At the PBEsol+D3(BJ) level, hexagonal SbCl₅ in P6₃/mmc (at 0.5 GPa) shows a conduction-band effective mass of 0.48 m_0. At the DFT (PBEsol) level, PNO in Cc shows a conduction-band effective mass of 1.15 m_0.